| Formula | Symmetry | System | Theory | Remark | Result |
|---|---|---|---|---|---|
| gaseous WO(SiCl3)Cl3 | - | - | ωB97X-D3(BJ) | - | dipole moment 0.99 D |
| gas-phase reaction Ga(NMe2)3 + HF → GaF(NMe2)2 + HNMe2 | - | - | ωB97M(2)//PBE0-D3(BJ) | not checked against measurements; the reactants first form a complex; the barrier from the reactants' complex may be much higher | activation enthalpy at 298 K (one step, from separated reactants) -42.0 kJ/mol |
| hydroxylated (0001) surface of α-Al2O3 with a bridging OH coverage of 15.3 per nm² | - | ordered monolayer of the silanetriol C4H12O3Si (O-H* + R-Si(OH)3 → O-Si(OH)2R* + H2O, R = butyl) | r2SCAN+rVV10 on rev-vdW-DF2 geometries | this kind of calculation missed its lab check; the silanes aren't cross-linked | packing density with the lowest energy per molecule (out of 3.41 and 5.11) 3.41 molecules/nm² |
| monoclinic hafnia | No. 14 | S substitutional on O (SO), Wyckoff position 4e, coordinated by 3 Hf and 1 O at an average distance of 2.19 Å | G₀W₀@r2SCAN + r2SCAN relaxation energies | an unsure finite-size correction; the host's gap may be too narrow; not converged with the cell's size; not checked against measurements | transition level above valence band (+6/+4) 0.86 eV; transition level above valence band (+4/+2) 1.47 eV |
| monoclinic zirconium dioxide | No. 14 | S substitutional on O (SO), oxygen site having 3 zirconium neighbours, mean distance 2.09 Å, excess of spin-up over spin-down worth 0 μB at charge +6 and 1 μB at charge +5, charge +6 relaxed to a metastable form | DFT-r2SCAN | it has rearranged away from the named sites; one charge is never the lowest (negative U); an unsure charge correction; such energies were too low in their lab check | vertical emission energy if radiative (electron capture at charge +6) 0.75 eV |
| clean Si(100) surface with the p(2×2) buckled-dimer reconstruction | - | one impact of a neutral 25 eV Ar atom, impact along the surface normal, target point offset 0.1 Å from the highest Si, initial lateral distances 0.10 Å to top Si and 1.82 Å to subsurface Si (1.4 Å deep), substrate temperature 0 K, depths referenced to the highest host atom, positive inward | r2SCAN molecular dynamics | one trajectory, not a mean | gain in potential energy (at 1.2 fs) 0.02 eV; gain in potential energy (at 7.1 fs) 0.19 eV; gain in potential energy (at 13.1 fs) 1.09 eV; gain in potential energy (at 19.2 fs) 3.57 eV; gain in potential energy (at 26.4 fs) 9.76 eV; gain in potential energy (at 28 fs) 8.68 eV |
| CF2 on the (101) face of fluorinated anatase TiO2 with 5.2 terminal F and 5.2 bridging F per nm² | - | 0.86 intact molecules per nm² | r2SCAN+rVV10 | at best metastable, as a reacted form is lower in r2SCAN+rVV10 | deformation energy of the surface 0.76 eV; deformation energy of the adsorbate 0.07 eV; interaction energy of the deformed adsorbate and surface -1.14 eV; nonlocal dispersion term of the adsorption energy -0.19 eV; zero-point energy change on adsorption 0.09 eV; highest harmonic wavenumber of the adsorbate 1319 cm-1 |
| BC(a) → B(a) + C(a) bond-breaking step on the Ru(0001) slab | - | - | optB88-vdW//rev-vdW-DF2 | not checked against measurements | reaction energy (each species adsorbed separately) -0.15 eV |
| 4H-silicon carbide | No. 186 | native C interstitial (C_i), 4H polytype, charge +1, spin 1/2, about C1 symmetry, nucleus: Si with 4 C at 1.83 to 1.87 Å, 1.83 Å from the atom with the most spin | DD-PBE0 on HSE06 geometries | the isotropic part lacks core polarization | isotropic ²⁹Si hyperfine coupling a -19.3 MHz; axial ²⁹Si hyperfine coupling b (A∥ = a + 2b) -2.65 MHz |
| reaction SiH2I2* → SiH2I* + I* on Si-terminated PtSi(011) (axes b < a < c) precovered with 6.3 Cl per nm² | - | surface cell area 1.58 nm² | RPBE//rev-vdW-DF2 | the surface itself rearranges; the barrier may be too high, as the path starts above the reactants' lowest state; the layer rearranges into a higher form than its reference, and a lower one may exist; the reactant is unbound in this method, so this means little | activation barrier from the adsorbed reactant 2.82 eV |
| the gas-phase dissociative electron attachment e⁻ + MoO2Cl(NH2) → MoO2(NH2)⁻ + Cl | - | - | PBE0-D3(BJ)//ωB97X-D3(BJ) | not checked against measurements | thermochemical threshold energy at 0 K 2.80 eV |
| gas-phase reaction WF5(NiPr2) → WF5 + NiPr2 | - | - | a collision-limit estimate on CCSD(T)//PBE0-D3(BJ) | not checked against measurements | log10 of an upper bound on the high-pressure rate constant in s⁻¹ (200 °C) -13.1; log10 of an upper bound on the high-pressure rate constant in s⁻¹ (300 °C) -7.2; log10 of an upper bound on the high-pressure rate constant in s⁻¹ (400 °C) -3.0 |